Simulation summary

gas-phase dissociative electron attachment e⁻ + PhCF3 → C7H5F2 (SMILES F[C](F)c1ccccc1) + F⁻, parent molecule: trifluoromethylbenzene by r2SCAN-D4//ωB97X-D3(BJ) (remark: not checked against measurements) -> Eth (thermochemical, 0 K) 1.56 eV
gas-phase dissociative ionization e⁻ + SiH3(iPr) → SiH2(iPr) + H⁺ + 2 e⁻ by CCSD(T)//ωB97X-D3(BJ) (remark: not checked against measurements) -> Eth (thermochemical, 0 K) 17.53 eV
e + SeF6 → F + SeF5+ + 2e (dissociative ionization, gas phase) by CCSD(T)//ωB97X-D3(BJ) (remark: not checked against measurements) -> Eth (thermochemical, 0 K) 14.53 eV
gas-phase dissociative electron attachment e⁻ + GaF3(NHMe2) → GaF3⁻ + HNMe2 by r2SCAN-D4//ωB97X-D3(BJ) (remark: not checked against measurements) -> Eth (thermochemical, 0 K) -0.07 eV
OH⁻ + RuO2(OH) fragmentation channel in DEA to gaseous RuO2(OH)2 by PBE0-D3(BJ)//ωB97X-D3(BJ) (remark: not checked against measurements) -> Eth (thermochemical, 0 K) 1.20 eV
gas-phase ion-pair formation e⁻ + GeCl2(OiPr) → GeCl2⁻ + OiPr⁺ (rearranged) + e⁻ by r2SCAN-D4//ωB97X-D3(BJ) (remark: not checked against measurements) -> Eth (thermochemical, 0 K) 5.97 eV
dissociative ionization of gaseous GeI3 into GeI2 + I⁺ + 2 e⁻ by electron impact by ωB97M-V//ωB97X-D3(BJ) (remark: not checked against measurements) -> Eth (thermochemical, 0 K) 11.28 eV
the gas-phase dissociative electron attachment e⁻ + SnH2(NMe3) → SnH2⁻ + NMe3 by r2SCAN-D4//ωB97X-D3(BJ) (remark: not checked against measurements) -> Eth (thermochemical, 0 K) -0.26 eV